Calculated properties

At the WC level, a (010) slab of baddeleyite-type O2Ti (#14) (slab thickness = 9.7 Å) (remark: doubtful: it includes the strain energy of another functional's geometry) shows an E_surf of 2.2 J m⁻². Experiment gives O2Ti (rutile, P42/mnm) a mean surface energy of 2.2 J/m² (anhydrous surface).

At the DFT-r2SCAN level, a (11-20) slab of AsC2Hf4Se (#187) (slab thickness = 5.1 Å) shows an E_surf of 2.2 J m⁻².

According to MACE-MPA-0 (machine-learned potential), a (10-10) slab of In3PtSn2Y3 (#189) (slab thickness = 19.5 Å) has an E_surf of 0.8 J m⁻².

At the SevenNet-l3i5 (machine-learned potential) level, a (001) slab of Ge2MoO6 (#15) (slab thickness = 5.3 Å) shows an E_surf of 0.8 J m⁻².